Simulation summary

Calculations on a surface Mo atom (bonded to 10 Mo, and to F of the adsorbate; 0.1 Å above the adsorbate-free surface's top heavy atom) beside intact adsorbed HF on pristine molybdenum (110) substrate (adsorbate coverage of 0.89 per nm²) with RPBE ΔSCF on r2SCAN+rVV10 geometries (remark: its lab check passed, but had no case like this; at best metastable, as a reacted form is lower) yield a core-level Mo 3d5/2 binding energy (from the Fermi level, calibrated to one measured line) of 227.80 eV and a core-level Mo 3d5/2 binding-energy shift (relative to the substrate's own line) of -0.10 eV.